With GGA-PBEsol, we obtain for a film, in (001) orientation, of YRuSn2 (thickness ≈ 11 Å, indices referred to the ordered cell) a lattice constant a of 4.308 Å, a lattice constant b of 10.62 Å, a mean distance to the nearest neighbour of 2.746 Å and a height between the outermost atoms of 10.32 Å.
Calculations on the point defect Ag(Pd) (site 2 of 2) in Ca2Pd [P31m] (1-in-9 replacement) with r²SCAN yield a lattice constant a of 8.011 Å, a lattice constant c of 4.412 Å, a mean distance from the doped site to its 9 nearest neighbours of 3.259 Å and a change in volume per atom of 1.323 %.